crystal	space group	case	functional	remark	result
Al_Si at the coincidence interface of tetragonal MoSi2(110) with elemental Ru(0001)	-	one solute atom per 1.24 nm², matched at 7:19 surface cells, rotated by 4.2°, Ru strained by 1.6% and 1.3%	DFT-r2SCAN	this method missed its lab check; an idealized interface, with no sites tried inside the Ru; the conductor would break within itself first	Rice-Wang ΔW_sep per solute, solute retained on the cleaved Ru surface (< 0 embrittling) 0.52 eV; Δ(2γ_int), solute on the Ru fracture surface 0.07 J/m^2
a 4-atom Au cluster on α-cristobalite SiO2(101) with 2.4 OSiMe3 and 2.4 OH per nm²	-	unreacted with the surface	HSE06+D3(BJ)//r2SCAN+rVV10	the same calculation in r2SCAN+rVV10 missed its lab check; may include a change of the surface itself; an atom lies within the surface; the flat form isn't level	energy change on going from the flat-lying to the heaped or upright form 0.05 eV
(111)-oriented polar orthorhombic HfO2 (space group Pca2_1) between short-circuited (0001)-oriented ruthenium electrodes	-	6 cation planes thick, hcp Ru strained to fit the film, abrupt single-domain model, polarization counted from cubic fluorite, with 1/2 O added for each outermost cation at its top interface, polarized away from the top interface	r2SCAN+rVV10	not checked against measurements	out-of-plane polarization at the film center normalized to the bulk value 89 %
one Ni_N substitutional defect at 4.8 Å depth under the ε-TaN(10-11) surface with N termination	-	-	rev-vdW-DF2	this method missed its lab check on pure metals	substitution energy (Ni taken from ferromagnetic solid Ni, N returned to gaseous NH3 minus 3/2 H2) 5.60 eV
unsupported (10-10) slab of corundum-type α-Ga2O3 (space group R-3c) containing 3 cation layers	-	indexed on a 5.0 × 5.0 × 13.4 Å cell, bare	LDA on r2SCAN+rVV10 geometries	not checked against measurements	polymorph energy difference, parent bulk minus β (C2/m) -6.1 meV per cation
the sublimation Ti2(C7H12N3)4(NtBu)2(s) → Ti2(C7H12N3)4(NtBu)2(g) (C7H12N3 has SMILES C1CN=C2[N-]CCCN2C1)	-	molecular crystal, space group Pbca, 4 formula units per primitive cell	rev-vdW-DF2	this method missed its lab check on differences between like compounds; this functional's sublimation energies depend on the pseudopotentials	static energy of sublimation ΔE_sub, phonons and molecular vibrations excluded 224.4 kJ/mol; sublimation enthalpy at 298 K from the static energy with a −2RT correction 219.5 kJ/mol; ΔE (crystal → unrelaxed gas-phase molecules) 232.3 kJ/mol; intramolecular energy change on going from the crystal conformation to the relaxed gas-phase conformation -7.8 kJ/mol
amorphous phase of In-Ga-Zn-O with 2:1:1 cation stoichiometry	-	O atom (bonded to 2 In and 2 Ga; 3.64 Å from the defect) at an O vacancy holding one H (charge -1; as H on metal; the missing O was bonded to 2 In and 1 Ga; nearest metals In at 2.0 Å, In at 2.1 Å, Ga at 2.1 Å, Zn at 2.7 Å and Zn at 3.2 Å)	HSE06 on r2SCAN geometries	such values missed their lab check; a learned potential made the glass; it may ionize in a larger cell; metals trap two of the electrons, and in HSE06 such forms are almost never as stable as charge +1	¹⁷O NMR quadrupolar coupling parameter C_Q -2.84 MHz
monoclinic ZrO2	P2_1/c	complex formed by substitutional aluminum on the zirconium site and substitutional chlorine on the oxygen site, charge -1, spin 1/2, on the O site with 3 Zr at a mean 2.09 Å, about C1 symmetry, nucleus: Zr with 7 O at 2.05 to 2.31 Å, 5.65 Å from the atom with the most spin	r2SCAN on HSE06 geometries	-	Voronoi atomic spin population ρ 0.009 electrons
rock salt AlN with Mg on 12.5% of the cation sites and Ge on 12.5% of the cation sites	-	stress-free, one quasi-random Al36Mg6Ge6N48 cell	r2SCAN+rVV10	-	ECN(Al) 5.9; average bond length of Al 2.030 Å; ECN(Ge) 5.9; average bond length of Ge 2.011 Å; ECN(Mg) 6.0; average bond length of Mg 2.113 Å
bare bixbyite In2O3(111)	-	F atom (in F5W; bonded to W; F-W 1.88 Å) of reacted WF6 (split into F5W (on In and O) and F (on In)), coverage 0.56 per nm²	HSE06 ΔSCF on r2SCAN+rVV10 geometries	its lab check passed, but had no case like this; other products may be lower; less sure, as electrons probably drifted into a level that the hole pulls down	F 1s core-level binding energy (CLBE, from the surface's pre-adsorption vacuum level, aligned to one measured peak) 690.36 eV
(2×1) Si(100) with one hydrogen atom chemisorbed on each atom of the surface dimers	-	etch step H2O2(g) → H2O (near the surface, with no covalent bond to it) + O (on the site's neighbour Si and a further Si), with the surface's Si-Si parted (the first reaction of H2O2 near the Si-Si back bond of (*Si)2(*SiH)SiH; biaxially strained by +2%), 1.23 nm² cell	HSE06-D3(BJ)//r2SCAN+rVV10 with a ωB97M-V cluster correction	r2SCAN+rVV10 missed its lab check on barriers; another bond may react more easily	ΔE‡ relative to the adsorbed reactants 1.33 eV; ETS (relative to separated reactants) 1.06 eV; reverse barrier height 6.30 eV; effective barrier (largest energy rise from an earlier to a later state along the pathway) 1.33 eV
diffusion of the pair of substitutional Cu and a vacancy on Si sites along the (112)[1-10] symmetric tilt grain boundary in C11b MoSi2	-	-	DFT-r2SCAN	not checked against measurements	energy barrier to migration along [1-10] 1.45 eV; energy barrier to migration along [11-1] 1.95 eV; lowest-direction migration energy relative to bulk 0.86 eV; migration barrier in the easiest direction minus the bulk's, plus the segregation energy -1.19 eV
atomic H adsorbed on Ru/Si-terminated CsCl-type RuSi(110) precovered with 8.2 Cl per nm²	-	0.97 nm² cell	rev-vdW-DF2	the surface itself rearranges; the layer rearranges into a lower form than its reference; the search may have missed a lower arrangement of the layer	net atoms-in-molecules (AIM) charge of the adsorbate -0.20 e; change in work function due to adsorption -0.05 eV; highest harmonic vibrational frequency of the adsorbate 1811 cm^-1
Ta2AlC	P63/mmc	Pt migration by the interstitial mechanism	PBEsol on r2SCAN geometries	not checked against measurements	in-plane migration barrier, (001) plane 0.62 eV; upper bound on the 3D migration barrier 11.03 eV; solution energy at the highest saddle point, relative to bulk Pt 0.51 eV
diamond-cubic Ge	Fd-3m	vacancy of Ge next to interstitial F, at the measured lattice, charge 0, spin 1/2, about Cs symmetry, nucleus: Ge with 3 Ge at 2.43 to 2.46 Å and 1 F at 2.80 Å, with the most spin	DFT-HSE06	sensitive to the k-mesh	Voronoi atomic spin population ρ 0.476 electrons; s contribution to the site's PAW-sphere spin magnetisation 0.057 electrons; spin-up minus spin-down p occupation in the atom's PAW sphere 0.221 electrons; d-orbital spin population in the atom's PAW sphere -0.001 electrons
wurtzite GaN	P6_3mc	complex formed by substitutional arsenic on the nitrogen site and substitutional manganese on the gallium site, in its lowest form at each charge	DD-r2SCAN	not checked against measurements	minimum eigenvalue of the elastic dipole tensor P(q = -1), electron chemical potential at the VBM (positive for a defect that expands the host) 25.8 eV; P2 (principal elastic dipole components ordered P1 ≤ P2 ≤ P3, positive = expansive), q = -1, EF = E_VBM 26.8 eV; most positive principal value of the elastic dipole tensor for charge state -1, Fermi level pinned at the VBM (positive for an expansive defect) 26.8 eV
interstitial H in amorphous Sn-Zn oxide (Sn:Zn = 2:1)	-	mean over sites, Fermi level at the conduction band minimum, against ½H2	HISS	a learned potential made the glass; not checked against measurements	energy of formation for charge state +1 -0.61 eV; formation energy E_form at net charge -1, using only hydride-type structures at net charge -1 1.04 eV
vapor-phase conversion of MoBr4 to Mo(N(CH3)2)Br3 by protonolysis with HN(CH3)2 (byproduct HBr)	-	-	PW6B95-D3(BJ)//ωB97X-D3(BJ)	the same calculation in ωB97M-V missed its lab check on activation energies	enthalpy barrier at 298 K with respect to the free reactants on the triplet potential energy surface 36.1 kJ/mol
HfZrO4	Pc	complex formed by substitutional aluminum on the zirconium site and substitutional titanium on the hafnium site, polar orthorhombic phase, Hf and Zr in alternate (001) planes, charge -2, spin 1/2, about C1 symmetry, nucleus: O with 1 Ti at 2.11 Å, 2 Zr at 2.15 to 2.31 Å and 1 Hf at 2.18 Å, 2.11 Å from the atom with the most spin	r2SCAN on HSE06 geometries	in a test radical the isotropic part was over 25% off the all-electron value	isotropic ¹⁷O hyperfine constant A_iso 0.07 MHz; ¹⁷O anisotropic HFCC A_aniso (A∥ = A_iso + 2A_aniso) -1.79 MHz
gaseous InH(OMe)2	-	name: hydridodimethoxoindium	binary-encounter-Bethe (BEB) theory on G0W0 levels//ωB97X-D3(BJ)	not checked against measurements	electron energy at the ionization cross section maximum 82 eV
Ni3Si	Pm-3m	one extra Na atom, having taken the site of one Ni, which it pushed off	DFT-r2SCAN	-	QTAIM atomic charge q(Na) 0.74 e; Na magnetic moment 0 μB; relaxation volume ΔV_rel 25.8 Å3; shortest Na-Ni interatomic distance 2.54 Å; shortest Na-Si interatomic distance 2.65 Å
zinc-blende GaAs	F-43m	complex formed by substitutional zinc on the gallium site and an arsenic monovacancy, net spin 0 μB at charge +2 and 1 μB at charge +1	DD-r2SCAN	one charge is never the lowest (negative U); such values missed their lab check	spectral width of the emission at T = 0 K (e⁻ capture, initial q = +2) 0.11 eV
interstitial Ru in amorphous TiSi2O6	-	mean over cells' lowest sites	PBEsol on r2SCAN geometries	not checked against measurements; a learned potential made the glass; this method may prefer other sites	(2+/0) transition level above the valence band 2.23 eV
amorphous phase of In-Ga-Zn-O with 2:1:3 cation stoichiometry	-	O atom (bonded to 2 In and 2 Zn; 3.13 Å from the defect) at interstitial H (charge +1; as a hydroxyl; nearest metals In at 2.5 Å, In at 2.6 Å, Ga at 2.6 Å, Zn at 2.7 Å and In at 2.7 Å)	LAK on r2SCAN geometries	such values missed their lab check; a learned potential made the glass	¹⁷O NMR quadrupolar coupling parameter C_Q 2.99 MHz